First-principles data

According to PET-OMAD-S (machine-learned potential), tetragonal Li4 N2 Sr1 (I41/amd) has a compression modulus of 57 GPa.
At the MACE-MPA-0 (machine-learned potential) level, monoclinic Ge1 O9 Si3 Sn1 (C2) shows a compression modulus of 92 GPa.
According to LDA, tetragonal Mg1 Nb1 Ni2 (P4/mmm) has a compression modulus of 147 GPa.
At the HSE06 level, FeZn2Cu (P4/mmm) shows a compression modulus of 108 GPa.
According to PBEsol, tetragonal K1 Li2 O4 V1 (I-42m) has a compression modulus of 56 GPa.
According to optB88-vdW, monoclinic Br4 S1 Se1 Sr4 (C2/m) has a compression modulus of 24 GPa.
At the PET-OMAD-S (machine-learned potential) level, trigonal C6 Si5 Ta1 (P3m1) (remark: doubtful: the cell is unstable against strain in DFT) shows a compression modulus of 209 GPa.
At the PET-OMat-S (machine-learned potential) level, tetragonal Al1 Cu6 Rh1 (P4/mmm) shows a compression modulus of 151 GPa.